{"formula": "brownmillerite Ca2FeGaO5", "xc": "r2SCAN+U", "high-frequency edge of the phonon DOS [cm-1]": 747, "arithmetic mean of the phonon frequencies [cm-1]": 332, "θD (from mean phonon frequency) [K]": 636, "largest gap in the vibrational density of states (VDOS) [cm-1]": 0, "zero-point energy (ZPE) [meV per atom]": 61.7, "specific heat at constant volume at 298 K [J/(g K)]": 0.623}
{"formula": "triclinic Mg2SnVO6", "sg": "P1", "case": "T/K = 600", "xc": "r2SCAN+U", "size of cubic forces relative to harmonic forces in per cent for classical thermal motion": 22, "percent of heat-carrying phonon scattering due to four-phonon processes": 6, "percent of lattice heat conduction due to interband phonon tunneling": 15}
{"formula": "tetragonal cadmium(II) oxide", "sg": "I4/mcm", "xc": "DFT-r2SCAN", "arithmetic mean of the phonon frequencies [cm-1]": 240, "θD (from mean phonon frequency) [K]": 461, "largest gap in the vibrational density of states (VDOS) [cm-1]": 0, "zero-point energy (ZPE) [meV per atom]": 44.7, "specific heat at constant volume at 298 K [J/(g K)]": 0.339, "measured": "CdO (NaCl type, Fm-3m): Debye temperature = 255 K (298 K, diffraction, X-ray Debye-Waller factors)"}
{"formula": "cubic Sc4C3", "sg": "I-43d", "case": "holes in the valence band", "xc": "HSE06 + spin-orbit coupling", "Seebeck coefficient (1e+18 cm⁻³ doping, 900 K) [uV/K]": 540, "Seebeck coefficient (1e+19 cm⁻³ doping, 900 K) [uV/K]": 359, "Seebeck coefficient (1e+20 cm⁻³ doping, 900 K) [uV/K]": 175}